{"formula": "tetragonal P42/nmc ZrO₂ with Sc and Nb substituting 12.5% and 12.5% of the cations, respectively", "case": "zero pressure, one Zr₂₄Sc₄Nb₄O₆₄ SQS", "xc": "r²SCAN+rVV10", "remark": "not checked against measurements", "Hill bulk modulus [GPa]": 156, "Hill shear modulus [GPa]": 52}
{"formula": "polar Pca2₁ HfO₂ with cation-site fractions of 12.5% Y and 12.5% Nb", "case": "zero pressure, one Hf₂₄Y₄Nb₄O₆₄ SQS", "xc": "r²SCAN+rVV10", "remark": "not checked against measurements", "Hill bulk modulus [GPa]": 205, "Hill shear modulus [GPa]": 109}
{"formula": "P21/c monoclinic Hf₀.₅Zr₀.₅O₂ with 3.12% Al and 3.12% Ga cation-site substitution and 1.56% compensating O-site vacancies", "case": "zero pressure, one Hf₁₅Zr₁₅AlGaO₆₃ SQS", "xc": "r²SCAN+rVV10", "remark": "not checked against measurements", "Hill bulk modulus [GPa]": 186, "Hill shear modulus [GPa]": 90}
{"formula": "tetragonal (P42/nmc) ZrO2 with Nd on 12.5% of the cation sites and compensating vacancies on 3.12% of the O sites", "case": "stress-free, one quasi-random Zr28Nd4O62 cell", "xc": "r²SCAN+rVV10", "remark": "not checked against measurements", "Hill bulk modulus [GPa]": 198, "Hill shear modulus [GPa]": 71}
{"formula": "polar Pca2₁ Hf₀.₅Zr₀.₅O₂ with cation-site fractions of 6.25% Sc and 6.25% Ta", "case": "zero pressure, one Hf₁₄Zr₁₄Sc₂Ta₂O₆₄ SQS", "xc": "r²SCAN+rVV10", "remark": "not checked against measurements", "Hill bulk modulus [GPa]": 216, "Hill shear modulus [GPa]": 114}
{"formula": "tetragonal P42/nmc HfO₂ with La and Nb substituting 3.12% and 3.12% of the cations, respectively", "case": "zero pressure, one Hf₃₀LaNbO₆₄ SQS", "xc": "r²SCAN+rVV10", "remark": "not checked against measurements; the tetragonal cell is distorted, and is tetragonal only on average", "Hill bulk modulus [GPa]": 202, "Hill shear modulus [GPa]": 71}
{"formula": "polar orthorhombic (Pca21) Hf₀.₅Zr₀.₅O₂ with Ti on 6.25% of the cation sites", "case": "zero pressure, one Hf₁₅Zr₁₅Ti₂O₆₄ SQS", "xc": "LDA", "remark": "not checked against measurements", "Hill bulk modulus [GPa]": 223, "Hill shear modulus [GPa]": 113}
{"formula": "Pca2₁ ZrO₂ with 6.25% Sr on cation sites, compensated by vacancies on 3.12% of O sites", "case": "zero pressure, one Zr₃₀Sr₂O₆₂ SQS", "xc": "LDA", "remark": "not checked against measurements", "Hill bulk modulus [GPa]": 203, "Hill shear modulus [GPa]": 94}
{"formula": "Pca2₁ HfO₂ with 12.5% In on cation sites, compensated by vacancies on 3.12% of O sites", "case": "zero pressure, one Hf₂₈In₄O₆₂ SQS", "xc": "LDA", "remark": "not checked against measurements", "Hill bulk modulus [GPa]": 220, "Hill shear modulus [GPa]": 100}
{"formula": "O-deficient, Lu-doped monoclinic Hf₀.₅Zr₀.₅O₂ (P21/c), 12.5% of cation sites holding Lu and 3.12% of O sites empty for charge neutrality", "case": "zero pressure, one Hf₁₄Zr₁₄Lu₄O₆₂ SQS", "xc": "r²SCAN+rVV10", "remark": "not checked against measurements", "Hill bulk modulus [GPa]": 197, "Hill shear modulus [GPa]": 90}
{"formula": "Pca2₁ ZrO₂ with 12.5% Sc on cation sites, compensated by vacancies on 3.12% of O sites", "case": "zero pressure, one Zr₂₈Sc₄O₆₂ SQS", "xc": "GGA-PBEsol", "remark": "not checked against measurements", "Hill bulk modulus [GPa]": 194, "Hill shear modulus [GPa]": 78}
{"formula": "Pca2₁ Hf₀.₅Zr₀.₅O₂ with 12.5% Sc on cation sites, compensated by vacancies on 3.12% of O sites", "case": "zero pressure, one Hf₁₄Zr₁₄Sc₄O₆₂ SQS", "xc": "r²SCAN", "remark": "not checked against measurements", "Hill bulk modulus [GPa]": 202, "Hill shear modulus [GPa]": 88}
{"formula": "Sr-doped polar orthorhombic ZrO₂ (Pca2₁) with Sr on 6.25% of cation sites, compensating vacancies on 3.12% of O sites, and the dopants filling adjacent cation planes normal to b in turn", "case": "Zr₃₀Sr₂O₆₂ cell at its equilibrium lattice parameters", "xc": "r²SCAN", "remark": "not checked against measurements", "Hill bulk modulus [GPa]": 183, "Hill shear modulus [GPa]": 89}
{"formula": "Pca2₁ Hf₀.₇₅Zr₀.₂₅O₂ with 6.25% La on cation sites, compensated by vacancies on 1.56% of O sites", "case": "zero pressure, one Hf₂₃Zr₇La₂O₆₃ SQS", "xc": "LDA", "remark": "not checked against measurements", "Hill bulk modulus [GPa]": 218, "Hill shear modulus [GPa]": 105}
{"formula": "O-deficient, Al-doped monoclinic Hf₀.₇₅Zr₀.₂₅O₂ (P21/c), 12.5% of cation sites holding Al and 3.12% of O sites empty for charge neutrality", "case": "zero pressure, one Hf₂₁Zr₇Al₄O₆₂ SQS", "xc": "r²SCAN+rVV10", "remark": "not checked against measurements", "Hill bulk modulus [GPa]": 201, "Hill shear modulus [GPa]": 82}
{"formula": "polar orthorhombic (Pca21) HfO2 with Mn on 9.38% of the cation sites and compensating vacancies on 4.69% of the O sites", "case": "stress-free, one quasi-random Hf29Mn3O61 cell", "xc": "r²SCAN+rVV10", "remark": "not checked against measurements; the polar phase is strongly distorted; uncertain, as one strain is very soft", "Hill bulk modulus [GPa]": 199, "Hill shear modulus [GPa]": 84}
{"formula": "polar Pca2₁ HfO₂ with cation-site fractions of 6.25% Y and 6.25% Ta", "case": "zero pressure, one Hf₂₈Y₂Ta₂O₆₄ SQS", "xc": "HSE", "remark": "not checked against measurements", "Hill bulk modulus [GPa]": 214, "Hill shear modulus [GPa]": 115}
{"formula": "P42/nmc tetragonal HfO₂ containing 25% tin on the metal sites", "case": "zero pressure, one Hf₂₄Sn₈O₆₄ SQS", "xc": "r²SCAN+rVV10", "remark": "not checked against measurements; the tetragonal cell is distorted, and is tetragonal only on average", "Hill bulk modulus [GPa]": 176, "Hill shear modulus [GPa]": 48}
{"formula": "Ga/P co-substituted HfO₂ (monoclinic, P21/c) with cation fractions of 9.38% and 9.38%, respectively", "case": "zero pressure, one Hf₂₆Ga₃P₃O₆₄ SQS", "xc": "r²SCAN+rVV10", "remark": "not checked against measurements", "Hill bulk modulus [GPa]": 187, "Hill shear modulus [GPa]": 82}
{"formula": "O-deficient orthorhombic Pca2_1 Hf₀.₇₅Zr₀.₂₅O₂ with uncompensated vacancies on 3.12% of the O sites", "case": "zero pressure, one Hf₂₄Zr₈O₆₂ SQS", "xc": "r²SCAN", "remark": "not checked against measurements", "Hill bulk modulus [GPa]": 210, "Hill shear modulus [GPa]": 112}
{"formula": "monoclinic (P21/c) Hf0.5Zr0.5O2 with Ge on 3.12% of the cation sites and Ti on 3.12% of the cation sites", "case": "stress-free, one quasi-random Hf15Zr15GeTiO64 cell", "xc": "r²SCAN+rVV10", "remark": "not checked against measurements", "Hill bulk modulus [GPa]": 185, "Hill shear modulus [GPa]": 91}
{"formula": "monoclinic (P21/c) HfO2 with Al on 12.5% of the cation sites and compensating vacancies on 3.12% of the O sites", "case": "stress-free, one quasi-random Hf28Al4O62 cell", "xc": "r²SCAN+rVV10", "remark": "not checked against measurements", "Hill bulk modulus [GPa]": 175, "Hill shear modulus [GPa]": 95}
{"formula": "polar Pca2₁ Hf₀.₅Zr₀.₅O₂ with cation-site fractions of 9.38% Ga and 9.38% V", "case": "zero pressure, one Hf₁₃Zr₁₃Ga₃V₃O₆₄ SQS", "xc": "GGA-PBEsol", "remark": "not checked against measurements", "Hill bulk modulus [GPa]": 162, "Hill shear modulus [GPa]": 71}
{"formula": "Pca2₁ Hf₀.₅Zr₀.₅O₂ with 9.38% Mn on cation sites, compensated by vacancies on 4.69% of O sites", "case": "zero pressure, one Zr₁₅Hf₁₄Mn₃O₆₁ SQS", "xc": "r²SCAN", "remark": "not checked against measurements", "Hill bulk modulus [GPa]": 192, "Hill shear modulus [GPa]": 85}